Calculated properties

1. AlN, aluminum-site yttrium next to interstitial nitrogen, charge 0, spin 1/2, about Cs symmetry, nucleus: Al with 4 N at 1.79 to 1.88 Å, 1.79 Å from the atom with the most spin, mean of 2 alike: DD-PBE0 on HSE06 geometries (remark: the isotropic part lacks core polarization) isotropic component of the aluminum-27 hyperfine interaction 29.5 MHz, ²⁷Al dipolar hyperfine coupling b (A_∥ = a_iso + 2b) 6.60 MHz
2. corundum (Al2O3), aluminum-site magnesium next to aluminum-site yttrium, charge 0, spin 1/2, about C1 symmetry, nucleus: Al with 6 O at 1.85 to 1.98 Å, 1.87 Å from the atom with the most spin: PBEsol on HSE06 geometries (remark: the isotropic part lacks core polarization) isotropic component of the aluminum-27 hyperfine interaction -12.5 MHz, ²⁷Al dipolar hyperfine coupling b (A_∥ = a_iso + 2b) 0.61 MHz